formula	space group	case	theory	remark	average volume per atom [Å³ per atom]
GaAlN$_{2}$	P3m1	-	PBEsol	-	10.9
CsNa2PO4	I-42m	-	HSE06	-	15.8
SnAlMn	P4/nmm	parallel magnetic moments	GAM	doubtful	18.0
Ga$_{8}$P$_{4}$As$_{3}$Sb	P3m1	uniaxial [11$\bar{2}$0] strain of +2%	PBEsol	-	22.3
Cu$_{2}$Pd$_{3}$	R$\bar{3}$m	-	r2SCAN+SOC	-	13.7
Ag$_{3}$Pr$_{2}$LaMg$_{3}$	Amm2	-	SevenNet-l3i5 (machine-learned potential)	-	26.1
stannite Cu2HgSiTe4	I-42m	-2% uniaxial strain along [100]	PET-MAD-S 1.6 (machine-learned potential)	-	28.0
Kr	Fm$\bar{3}$m	pressure: 4 GPa	rVV10	-	31.8